Computed values

Within HSE06-D3(BJ)//r2SCAN+rVV10, the reaction O-H* + SiMe3(OMe) → O-SiMe3* + MeOH (first ligand exchange) on amorphous SiO2 surface with an OH density of 4.1 nm⁻² (cell cross-section 1.45 nm² parallel to the surface) (remark: r2SCAN+rVV10 missed its lab check on barriers; one patch of a glass that a learned potential made) is found to have an activation barrier (from the adsorbed state) of 1.54 eV, a transition-state energy (relative to the separated reactants) of 0.41 eV, a reverse barrier (from the adsorbed products) of 1.31 eV and an overall barrier (largest rise from any state to a later one, desorption included) of 1.54 eV.